Computed values

We ran r²SCAN on ScMo₂C₃ [Immm] and found that its volume is 11 Å³/atom.
We ran r²SCAN on CaNi₂Si₂ [I4/mmm] and found that its lowest plasma frequency of any direction is 5.42 eV, its highest plasma frequency of any direction is 5.43 eV, its root-mean-square Fermi velocity is 5.59 10⁵ m/s, its resistivity times mean free path is 9.6 10⁻¹⁶ Ω m², its resistivity times mean free path, along the best axis is 9.0 10⁻¹⁶ Ω m² and its resistivity times mean free path, along the worst axis is 11.3 10⁻¹⁶ Ω m².
When LaBi₂O₄Cl [P4/mmm] is calculated with r2SCAN+rVV10, the volume is 18 Å³/atom.
We ran HSE on Na₂Li₄S₃ [I4/mmm] and found that its computed least direct gap is 4.47 eV.
When RaTa₂N₄ [Amm2] is calculated with r²SCAN, the density is 8.39 g/cm³ and the cohesive energy is 6.42 eV/atom.
We ran r2SCAN+rVV10 on anti-K2NiF4-type Ca₄As₂O and found that its computed least direct gap is 1.79 eV.
We ran r²SCAN on ScZr₂S₄ [Cmmm] and found that its net moment is 0.0 μB/atom.
We ran GGA-PBE on RbScBrCl2 [Cmcm] and found that its largest atomic moment is 0.11 μB, its magnetisation is 0.01 T, its size of the spin polarisation at Fermi level is 56 % and its lead of parallel spins over the best other order is 2 meV per magnetic atom.